Zr5N6 (C2/m), (131)-oriented surface / DFT (PBEsol) / work function 2.86 eV
Ni3Pd4 (C2/m), (111)-oriented surface / r2SCAN meta-GGA / work function 4.65 eV
Nd2IrAg (P21/m), (10-1)-oriented surface / DFT (PBEsol) / work function 3.28 eV
Nb2AuAl3 (P63/mmc), (11-20) surface / r²SCAN+rVV10 / work function 4.57 eV
ScCrC2 (Pmmn), (012)-oriented surface / r2SCAN meta-GGA / work function 3.67 eV
W2B (I4/mcm), (101) surface / r2SCAN meta-GGA / work function 4.37 eV
Y4IrTe (Pnma), (203)-oriented surface / r2SCAN meta-GGA / work function 3.14 eV
TiCo4Ga3 (I4/mmm), (001)-oriented surface / r2SCAN meta-GGA / work function 4.42 eV